First-principles data

w-AlN, lithium-on-aluminum substitution adjacent to a zinc-on-aluminum substitution (LiAl–ZnAl), charge -1, spin 1, about Cs symmetry, nucleus: Al with 4 N at 1.87 to 1.91 Å, 1.91 Å from the atom with the most spin
functional: HSE06
remark: the isotropic part lacks core polarization
isotropic hyperfine parameter a for ²⁷Al: -12.2 MHz
²⁷Al anisotropic hyperfine constant b (A∥ = a + 2b): 0.66 MHz

theta-Al2O3, magnesium-on-aluminum substitution (MgAl), charge 0, spin 1/2, on the Al site with 6 O at a mean 1.93 Å, about C1 symmetry, nucleus: Al with 6 O at 1.87 to 1.96 Å, 1.96 Å from the atom with the most spin
functional: DD-PBE0 on HSE06 geometries
remark: HSE06, which gave the structure, may spread the hole too far; the isotropic part lacks core polarization
isotropic hyperfine parameter a for ²⁷Al: -15.5 MHz
²⁷Al anisotropic hyperfine constant b (A∥ = a + 2b): 1.15 MHz